DFT results

tetragonal CrO2 (100)/tetragonal SnF4 (001) contact | r2SCAN+rVV10 with HSE06 band edges (remark: this method failed a lab check: a barrier's change between two metals on one substrate) | Schottky barrier to the conduction band: 2.32 eV | Schottky barrier to the valence band: 3.22 eV
Pd2Ge/Ga2AsP (110) | r2SCAN with HSE06 band edges (remark: this method failed a lab check: a barrier's change between two contacts on one III–V crystal; this method failed a lab check: a barrier's change between two nitrides or other such compounds on Si or Ge) | Schottky barrier to the conduction band: 1.09 eV | Schottky barrier to the valence band: 0.72 eV
TaMoN/β-Ga2O3 (010) | r2SCAN with HSE06 band edges (remark: this method failed its lab check) | Schottky barrier to the conduction band: -0.04 eV | Schottky barrier to the valence band: 4.23 eV
YPt3/InAlP2 (001) | r2SCAN with HSE06 band edges (remark: this method failed its lab check) | Schottky barrier to the conduction band: 0.94 eV | Schottky barrier to the valence band: 1.29 eV
LaH2/diamond (100) | r2SCAN with HSE06 band edges (remark: this method failed its lab check) | Schottky barrier to the conduction band: 4.16 eV | Schottky barrier to the valence band: 1.14 eV
cubic LaSb (100)/c-BN (110) contact | r2SCAN+rVV10 with HSE06 band edges (remark: this method failed a lab check: a barrier's change between two metals on one substrate) | Schottky barrier to the conduction band: 2.18 eV | Schottky barrier to the valence band: 3.61 eV
L12 CuAu3 (100)/cubic GaSb (100) contact | r2SCAN+rVV10 with HSE06 band edges (remark: this method failed a lab check: a barrier's change between two metals on one substrate) | Schottky barrier to the conduction band: 0.53 eV | Schottky barrier to the valence band: 0.08 eV
V2B3/Ge (100) | r2SCAN with HSE06 band edges (remark: this method failed its lab check) | Schottky barrier to the conduction band: 0.71 eV | Schottky barrier to the valence band: -0.05 eV